Computed values

Co2Sn3 [P-3m1] was studied in HISS (remark: without LO-TO splitting), where its highest zone-center phonon frequency equals 245 cm⁻¹.
Within rev-vdW-DF2, CsRb3K2As2 [P3m1] (uniaxial strain ε = -1% along [0001]) is found to have a density of states within about 0.2 eV of the Fermi level of 0.678 states/eV per atom.
Within GGA-PBEsol, Ca2Y2AgAuSe2Te4 [Amm2] (on the lattice of Sr2Y2AgAuSe2Te4) (remark: doubtful) is found to have a mean electronic relative permittivity of 10.57 and a long-wavelength refractive index (mean over directions) of 3.252.
Within GGA-PBEsol, Cu2MnSiSe2Te2 [Fmm2] (remark: without LO-TO splitting) is found to have a highest zone-center phonon frequency of 360 cm⁻¹.